DFT results

a-SiO2 with a surface OH coverage of 4.1 per nm², reaction [C4H9O3P]H* + Hf(OtBu)4 → [C4H9O3P]Hf(OtBu)3* + tBuOH (Hf(OtBu)4 = tetrakis(tert-butoxo)hafnium) at a full inhibitor layer of butylphosphonic acid (bound by BuPO3H2 + OH* → PC4H10O3* + H2O; 3.4 per nm²), less one molecule per cell,, 1.45 nm² periodic slab, gas held at 10 Pa / transition-state theory on ωB97M-V//r²SCAN+rVV10 (remark: not checked against measurements; a chelated product may be lower; an upper limit; one patch of a glass that a learned potential made; the slab has a lower form; with estimated vibrations) / common logarithm of the net per-site reaction rate in s⁻¹ at 150 °C, competition from other reactions ignored 4.1 / common logarithm of the net per-site reaction rate in s⁻¹ at 250 °C, competition from other reactions ignored 4.0 / common logarithm of the net per-site reaction rate in s⁻¹ at 350 °C, competition from other reactions ignored 4.0
amorphous Si3N4 with 4.3 NH2 and 4.3 NH per nm², reaction N-H* + SiMe3(NEt2) → N-SiMe3* + HNEt2 (SiMe3(NEt2) = (diethylamino)trimethylsilane), 1.16 nm² cell, gas at 10 Pa / transition-state theory on optB88-vdW//r²SCAN+rVV10 (remark: r2SCAN+rVV10 missed its lab check on sticking probabilities; its edge-sharing tetrahedra may be unusually reactive; one patch of a glass that a learned potential made; the slab has a lower form) / common logarithm of the net per-site reaction rate in s⁻¹ at 150 °C, competition from other reactions ignored -10.3 / common logarithm of the net per-site reaction rate in s⁻¹ at 250 °C, competition from other reactions ignored -9.0 / common logarithm of the net per-site reaction rate in s⁻¹ at 350 °C, competition from other reactions ignored -8.1 / common logarithm of the net per-site reaction rate in s⁻¹ at 450 °C, competition from other reactions ignored -7.4